Computed values

Task: estimate the DFT (LDA) result for WNbSe$_2$Te$_2$ [P3m1] (biaxial ε$_∥$ = -1.5%, (0001) plane).
Answer: electronic density of states near the Fermi level (within about 0.2 eV) 0.609 states/eV per atom